Simulation summary

At the DFT-PBEsol level, Al₂GaF₉ (space group P4/mmm) (-0.5% uniaxial strain along [110]) shows an energy relative to the unstrained cell of 0.207 meV/atom and a uniaxial stress, positive in tension of -0.678 GPa. According to GFN1-xTB (tight binding), Ag₇Li (space group Fm3̄m) (+3% shear strain between [001] and [110]) has an energy relative to the unstrained cell of 1.224 meV/atom and a shear stress of 0.792 GPa.